* Al$_2$O$_3$ (amorphous, bare surface), surface Al atom (bonded to 5 O; 2.4 Å below the adsorbate-free surface's top heavy atom) beside reacted acetylacetone (enol) (split into C5H7O2 (on Al) and H (on O)), coverage 0.90 × 10¹⁴ cm⁻²: r2SCAN+rVV10 (remark: one small patch, and a learned potential made the glass; other products may be lower) minimum Al–O bond length 1.80 Å, Al-O bond length (max) 1.91 Å